zircon-type ZrSiO4, complex of an Al dopant on a Si site and an Y dopant on a Zr site (Al_Si–Y_Zr), charge -1, spin 1/2, about Cs symmetry, nucleus: Si with 4 O at 1.61 to 1.63 Å, 4.02 Å from the atom with the most spin
functional: DD-PBE0 on HSE06 geometries
remark: the isotropic part lacks core polarization
isotropic hyperfine constant a(²⁹Si): 0.69 MHz
A_dip(²⁹Si) (A∥ = A_iso + 2A_dip): -0.21 MHz

SiO2 cluster model, Si4O6 cage with H at the other corners: Si-O cleavage at the Si(OH)-O corner by aqueous H3PO4, 3 further explicit waters, etchant at 1 mol/L, associative path
functional: LC-ωPBE-D3(BJ)/SMD//B3LYP-D4
remark: this method missed its lab check; the change with temperature is unreliable
lg(k/s⁻¹) per bond from Eyring theory at 80 °C and c(etchant) = 1 mol/L: 3.1
lg(k/s⁻¹) per bond from Eyring theory at 160 °C and c(etchant) = 1 mol/L: 2.8

reaction AlH3(N(CH3)3)* → AlH3* + N(CH3)3* on Al-terminated RuAl(100) precovered with 22.3 Ru per nm², 1.07 nm² cell
functional: optB88-vdW//rev-vdW-DF2
remark: the same calculation in rev-vdW-DF2 missed its lab check on clean surfaces' barriers; the layer has a lower arrangement that the search missed; the program warned about an electronic state; the layer is metastable
apparent activation barrier, referenced to the gas-phase reactant: -3.83 eV
change in apparent activation energy relative to the clean surface, both measured from the gas phase: -2.50 eV

Ir(C2H4)2Cp adsorbed on Ir(111) precovered with 1.9 (Cp) per nm², 1.61 nm² cell
functional: RPBE//rev-vdW-DF2
remark: the same calculation in rev-vdW-DF2 missed its lab check on clean surfaces; the layer has a lower arrangement that the search missed; it binds differently on the clean surface
adsorption energy penalty vs. the clean surface (positive = weaker binding): 0.10 eV

a-HfO2 carrying 6.7 OH nm⁻², 6.7 nm⁻² of which were then replaced by Br, recoil ejection of HfBr2 from the surface, kick along the outward normal to the group HfBr2 as a whole, which has 2 Hf-O and 1 Hf-Br bonds to the surface and whose Hf lies 2.07 Å below the highest atom, 1.19 nm² cell at 0 K, one trajectory after a recoil of 11.31 eV, the departing fragment being the kicked atoms with any ligands that hung on them, less any that have broken away
functional: r²SCAN molecular dynamics
remark: may be off, as the trajectory didn't conserve energy well; a learned potential made the glass
elevation gain of the departing fragment at 23.04 fs: 0.57 Å
elevation gain of the departing fragment at 43.92 fs: 1.03 Å
elevation gain of the departing fragment at 67.82 fs: 1.52 Å
elevation gain of the departing fragment at 94.31 fs: 2.01 Å
elevation gain of the departing fragment at 124.06 fs: 2.52 Å
elevation gain of the departing fragment at 158.27 fs: 3.04 Å

reaction Rh(hfac)(CO)2* → Rh(CF3C(O)CC(CF3)O)(CO)2* + H* on Rh(211) precovered with 10.1 H per nm², 1.78 nm² cell, hfac: hexafluoroacetylacetonate
functional: rev-vdW-DF2
remark: the barrier may be far too high, as the path may not begin at the reactant's lowest pose
length of the breaking C-H bond in the transition state: 1.71 Å
transition-state imaginary-mode wavenumber with immobile slab atoms, sign dropped: 642 cm^-1
Bader charge on the adsorbate in the transition state (net): -0.75 e
ZPE correction to the forward barrier: -0.15 eV

low-cristobalite SiO2(101) (single-silanol coverage: 4.9 nm⁻²), band of the O-H stretch of OH bonded to In (2 modes per cell) at the reacting site before the step In-O-H* + HfCl4 → In-O-HfCl3* + HCl (earlier: InMe3 binds at O-H and loses Me as CH4, then H2O replaces the grafted group's Me with OH, releasing CH4 (twice)), 1.6 nm² cell
functional: rev-vdW-DF2
remark: not checked against measurements
IR intensity per cell from the dynamic dipole normal to the surface: 22 km/mol

H-saturated Si(100)-2×1 (two H per dimer, one on each Si), band of the antisymmetric C-H stretch of CH2 bonded to C and Si (mixed with the antisymmetric C-H stretch of CH2 bonded to two C; one mode per cell) at the reacting site after the step Si-H* + Si(nPr)Cl3 → Si-Si(nPr)Cl2* + HCl, 1.2 nm² cell
functional: r²SCAN+rVV10
remark: not checked against measurements; the product may have lower forms
IR intensity per cell from the dynamic dipole normal to the surface: 1.8 km/mol

Ru(dmpd)2* → Ru(CH3C(CH)CHC(CH2)CH3)(dmpd)* + H* on Ru(0001) with 3.8 NH nm⁻² preadsorbed, 1.59 nm² cell, dmpd: 2,4-dimethylpentadienyl
functional: harmonic transition-state theory on RPBE//rev-vdW-DF2
remark: may be too fast, as any rise to the separated fragments isn't counted; the reactant is unbound in this method, so this means little
log10(k1/s⁻¹), forward step, T = 200 °C: 11.0
log10(k1/s⁻¹), forward step, T = 300 °C: 11.5
log10(k1/s⁻¹), forward step, T = 400 °C: 11.9

diamond-cubic Ge in Fd-3m, no. 227, complex of Al on a lattice site and P on a lattice site (Al_Ge–P_Ge), at the measured lattice, charge 0, C3v symmetry, local vibrational mode: the highest of 3, shared by the defect's Al and P
functional: HSE06 hybrid DFT
harmonic frequency calculated in the 64-atom host supercell with one k-point: 406 cm^-1

CNH2(ads) → CNH(ads) + H(ads) on CoSi2(110) with mixed Co/Si termination
functional: RPBE//rev-vdW-DF2
forward activation barrier from the adsorbed reactant: 1.23 eV

clean rutile TiO2(110), ordered monolayer of the carboxylic acid C13H10O2 (R-COOH → RCOO* + H*, R = biphenyl-4-yl, H* on a surface anion), 2.61 molecules per nm², 1 per cell
functional: BEEF-vdW on rev-vdW-DF2 geometries
remark: this kind of calculation missed its lab check; sensitive to the slab's thickness; such changes were mostly too negative
coating-induced vacuum level shift without band bending: -1.38 eV

theta-Al2O3 in C2/m, no. 12, complex of a F dopant on an O site and a Mg dopant on an Al site (F_O–Mg_Al), charge -1, spin 1/2, on the O site with 3 Al at a mean 1.83 Å and the Al site with 6 O at a mean 1.93 Å, about C1 symmetry, nucleus: Al with 4 O at 1.74 to 1.84 Å, 2.63 Å from the atom with the most spin
functional: PBEsol on HSE06 geometries
remark: this charge is never the stable one; the isotropic part lacks core polarization
isotropic component of the aluminum-27 hyperfine interaction: 153 MHz
²⁷Al anisotropic hyperfine constant b (A∥ = a + 2b): 10.6 MHz

RuSi in Pm-3m, no. 221, added Os atom, having taken the site of one Ru, which it pushed off
functional: r2SCAN meta-GGA
net Bader charge of osmium: -1.03 e
atomic magnetic moment of osmium: 0 μ_B
defect relaxation volume: 28.0 Å3
shortest osmium-silicon distance: 2.55 Å
shortest osmium-ruthenium distance: 2.93 Å

reaction SiH3N(CH3)2* → N(CH3)2* + SiH3* on Si-terminated tetragonal MoSi2(112) precovered with 4.0 N(CH3)2 per nm², 1.24 nm² cell
functional: harmonic transition-state theory on optB88-vdW//rev-vdW-DF2
remark: the same calculation in rev-vdW-DF2 missed its lab check on clean surfaces' barriers; the surface itself rearranges; DFT didn't follow the whole path; may be too fast, as any rise to the separated fragments isn't counted
log10(k1/s⁻¹), forward step, T = 200 °C: -9.5
log10(k1/s⁻¹), forward step, T = 300 °C: -6.1
log10(k1/s⁻¹), forward step, T = 400 °C: -3.8
log10 of the probability of reaction per impinging gas molecule at 300 °C, provided the layer does not block it: -18.3

alpha-quartz GeO2, Y dopant on a Ge site (Y_Ge), charge +1, spin 1, about C1 symmetry, nucleus: O with 1 Ge at 1.78 Å, with the most spin
functional: r²SCAN on HSE06 geometries
remark: a lower, rearranged state exists; the ground state is unsure; in a test radical the isotropic part was over 25% off the all-electron value
¹⁷O isotropic hyperfine coupling constant: -49.9 MHz
uniaxial hyperfine constant b of the oxygen-17 nucleus (A∥ = a + 2b): -65.4 MHz

reaction Al(CH3CH(CH2)CH3)(dmap)* → Al(dmap)* + CH3CH(CH2)CH3* on Al/Cu-terminated η2-CuAl(001) (axes b < c < a), dmap: 1-dimethylamino-2-propoxide
functional: RPBE//rev-vdW-DF2
forward activation barrier from the adsorbed reactant: 0.79 eV

bond scission CH3CH(CH3)OH(a) → CH3CH(CH3)O(a) + H(a) on Mo(110) with an ethylbenzene adlayer of 1.7 molecules/nm², 1.75 nm² cell, PhEt: ethylbenzene
functional: harmonic transition-state theory on rev-vdW-DF2
remark: this method missed its lab check on clean surfaces' barriers; the search may have missed a lower arrangement of the layer; any barrier to entering the layer is left out; may be too fast, as any rise to the separated fragments isn't counted
log10 of the probability of reaction per impinging gas molecule at 300 °C, provided the layer does not block it: 0.0

I adsorbed on clean TiN(100), coverage 1.4 nm⁻², 0.71 nm² cell
functional: rev-vdW-DF2//r²SCAN+rVV10
work function: 4.78 eV
change in work function from the unmodified surface: 1.59 eV

BaF2(111), reaction Ba* + F* + SiCl4(g) → BaCl* + SiFCl3(g) at a top Ba atom (originally bonded to 7 F), 1.48 nm² cell
functional: RPBE//r²SCAN+rVV10
remark: not checked against measurements
ΔE of ligand uptake: -0.59 eV

tungsten interstitial in amorphous HfAl2O5, mean over cells' lowest sites
functional: r²SCAN+rVV10 on r²SCAN geometries
remark: not checked against measurements; a learned potential made the glass
transition level ε(5+/4+) measured from the VBM: 1.56 eV
transition level ε(4+/3+) measured from the VBM: 2.56 eV
transition level ε(3+/2+) measured from the VBM: 2.98 eV
transition level ε(2+/0) measured from the VBM: 3.17 eV

the gas-phase dissociative electron attachment e⁻ + Ge(MeCp)2 → Ge(MeCp)⁻ (rearranged) + MeCp
functional: PBE0-D3(BJ)//ωB97X-D3(BJ)
remark: not checked against measurements
thermodynamic threshold (T = 0 K): 2.06 eV

the reaction IrCl(CO)3* → Ir(CO)3* + Cl* on Si-terminated IrSi(011) (axes b < a < c) precovered with 19.1 Ir per nm², 1.57 nm² cell
functional: RPBE//rev-vdW-DF2
remark: an adsorbed state may be short-lived; it may split as it lands
forward activation barrier from the adsorbed reactant: 0.47 eV

amorphous gallium-zinc oxide (5:1 Ga:Zn), O atom (bonded to 2 Ga and 1 Zn; 3.75 Å from the defect) at an O vacancy holding one H (charge -1; as H on metal; the missing O was bonded to 3 Ga; nearest metals Ga at 1.6 Å, Ga at 1.7 Å, Ga at 2.1 Å, Ga at 3.2 Å and Ga at 3.6 Å)
functional: r2SCAN meta-GGA
remark: not checked against measurements; a learned potential made the glass; metals trap two of the electrons; without the cell's charged background, about 0.2 eV higher per unit of positive charge; with the core hole its sign may differ
initial-state contribution to the O 1s binding energy shift from the average over O atoms in the defect-free film: -0.19 eV
initial-state ΔBE(O 1s) vs. the same atom without the defect: -0.09 eV